{"formula": "TaRh2Al", "sg": "P4/mmm", "xc": "PET-OMAD-S (machine-learned potential)", "formation energy [eV per atom]": -0.8}
{"formula": "Sc2Ge2Te5", "sg": "R3m", "case": "neutral missing Ge atom (site 2 of 2), 36-site supercell, all Δμ = 0 relative to the elemental phases", "xc": "rVV10", "formation energy [eV]": 0.8}
{"formula": "Pt5Zn3", "sg": "Cmmm", "xc": "GGA-PBEsol", "bulk modulus [GPa]": 222}
{"formula": "RbBeCl3", "sg": "C2/m", "case": "Ba incorporated on the Rb sublattice, 1 out of 6", "xc": "r2SCAN+D4", "net spin moment of the cell [μB]": 1, "largest spin moment on one atom [μB]": 0.286}
{"formula": "Sn3Te", "sg": "P4/mmm", "case": "(110)-oriented surface, 9.2 Å thick layer", "xc": "r2SCAN+SOC", "remark": "doubtful: it includes the strain energy of another functional's geometry", "surface energy [J/m²]": 0.3}
{"formula": "SrMg2As2", "sg": "P-3m1", "case": "(11-20)-oriented surface, 13.2 Å thick layer", "xc": "GGA-PBEsol", "ionization energy [eV]": 4.3}
{"formula": "Ti4Ir7Ge6", "sg": "Im-3m", "case": "neutral antisite Ge on the Ir sublattice (6-fold site), calculated in a cell of 34 atoms", "xc": "LDA", "density of states within about 0.4 eV of the Fermi level [states/eV per atom]": 0.799}
{"formula": "LaMo2Si2C", "sg": "P4/mmm", "case": "N substituting for C, 25% N", "xc": "LDA", "density of states within about 0.4 eV of the Fermi level [states/eV per atom]": 0.551}
{"formula": "Ti3Ge", "sg": "Cmcm", "case": "(010)-oriented surface, 9.1 Å thick layer", "xc": "HSE", "density of states within about 0.2 eV of the Fermi level [states/eV per atom]": 0.612}
{"formula": "Mn2ZrCSi", "sg": "Cmcm", "case": "B incorporated on the C sublattice, 1 out of 6", "xc": "HSE", "density of states within about 0.4 eV of the Fermi level [states/eV per atom]": 0.379, "spin polarisation near the Fermi level [%]": 20.71, "net spin moment of the cell [μB]": 24.18, "largest spin moment on one atom [μB]": 2.174}
{"formula": "In2ZrI6", "sg": "R-3", "case": "sheet, 4 layers", "xc": "r²SCAN", "electron affinity [eV]": 4.2}
{"formula": "Rb6TeSe5", "sg": "P31m", "xc": "PBEsol+D3(BJ)", "remark": "doubtful: it includes the strain energy of another functional's geometry", "energy of mixing from RbSe and RbTe in the P-62m structure [meV/atom]": 4.773}
{"formula": "AgAu7CuSn2", "sg": "Cm", "xc": "r2SCAN+SOC", "remark": "doubtful: it includes the strain energy of another functional's geometry", "energy of mixing from Au8CuSn2 and Ag8CuSn2 in the C2/m structure [meV/atom]": -15.90}
{"formula": "Ag4Zn2Al", "sg": "Cmmm", "case": "neutral Ag vacancy (10-fold site), 28-atom cell, from the pure elements", "xc": "GGA-PBEsol", "formation energy [eV]": 0.8}
{"formula": "Co2AuAgSn4", "sg": "C2/m", "xc": "r²SCAN", "mean distance from Co to its 8 nearest neighbours [Å]": 2.615}
{"formula": "BaSr2O3", "sg": "Immm", "case": "(100) surface, 5.5 Å film", "xc": "HSE", "calculated band gap [eV]": 2.0}
{"formula": "Y2FeIrGa4", "sg": "Amm2", "xc": "r²SCAN", "remark": "not the ground state", "lattice constant a [Å]": 6.647, "lattice constant b [Å]": 4.230, "lattice constant c [Å]": 10.27, "density [g/cm³]": 8.107, "mean distance to the nearest neighbour [Å]": 2.659, "shortest distance between two atoms [Å]": 2.550}
{"formula": "Ca2CdI6", "sg": "P-31m", "case": "neutral missing Ca atom, calculated in a cell of 27 atoms", "xc": "r2SCAN+D3(BJ)", "net spin moment of the cell [μB]": 2, "largest spin moment on one atom [μB]": 0.381}
{"formula": "Au2SnSb", "sg": "R-3m", "case": "(11-20)-oriented surface, 8.1 Å thick layer", "xc": "SCAN+rVV10", "work function [eV]": 4.7}
{"formula": "BaGa2Si2", "sg": "Cmcm", "case": "(100)-oriented surface, 8.5 Å thick layer", "xc": "r²SCAN", "work function [eV]": 3.3}
{"formula": "Zr2PS2", "sg": "R-3m", "xc": "r²SCAN", "density of states within about 0.2 eV of the Fermi level [states/eV per atom]": 0.377}
{"formula": "Hg3SeTe2", "sg": "Imm2", "case": "(010) surface, 6.8 Å film", "xc": "GGA-PBEsol", "ionization energy [eV]": 5.0}
{"formula": "Cs4LiNi5S8", "sg": "P1", "case": "middle pair", "xc": "GGA-PBEsol", "remark": "doubtful: the moment doesn't fit the electron count, so bands are partly filled on this k-mesh", "net spin moment of the cell [μB]": 1.699, "largest spin moment on one atom [μB]": 0.234}
{"formula": "Sc2HfIn", "sg": "P4/mmm", "case": "(110)-oriented surface, 6.9 Å thick layer", "xc": "HSE03+SOC", "remark": "doubtful: it includes the strain energy of another functional's geometry", "surface energy [J/m²]": 1.3}
{"formula": "ordered In0.5Al0.5As0.5Sb0.5", "sg": "R3m", "case": "Ga incorporated on the Al sublattice, 1 out of 7", "xc": "GGA-PBEsol", "calculated gap between filled and empty levels [eV]": 0.000}
{"formula": "WMo8Pt3", "sg": "P2/m", "xc": "r2SCAN+D3(BJ)", "density of states within about 0.4 eV of the Fermi level [states/eV per atom]": 0.798}
{"formula": "TlSe-type InGaTe2", "sg": "I4/mcm", "case": "Sb substituting for Ga, 1 in 8", "xc": "HSE", "calculated widest gap near the Fermi level [eV]": 0.266, "calculated gap between filled and empty levels [eV]": 0.266}
{"formula": "tetragonal perovskite lead titanate", "case": "Ru incorporated on the Ti sublattice, 1 out of 8", "xc": "r²SCAN", "lattice constant a [Å]": 3.895, "lattice constant c [Å]": 4.253, "mean distance from the doped site to its 5 nearest neighbours [Å]": 1.975, "change in volume per atom [%]": -2.553}
{"formula": "Sc3AlO6", "sg": "C2/m", "case": "neutral antisite Al on the Sc sublattice (6-fold site), 40-site supercell, all Δμ = 0 relative to the elemental phases", "xc": "GGA-PBEsol", "formation energy [eV]": 1.2}
{"formula": "Zr2Ti6Si7Ge", "sg": "Cm", "xc": "r²SCAN", "density of states within about 0.4 eV of the Fermi level [states/eV per atom]": 0.367}
{"formula": "CaLaYAg", "sg": "P4mm", "case": "(110)-oriented surface, 5.1 Å thick layer", "xc": "r2SCAN+D3(BJ)-ATM", "work function [eV]": 2.8}
{"formula": "ScNi", "case": "(110) thin film, t ≈ 9 Å, outermost Ni atoms replaced with Pt", "xc": "BEEF-vdW", "density of states within about 0.2 eV of the Fermi level [states/eV per atom]": 0.681}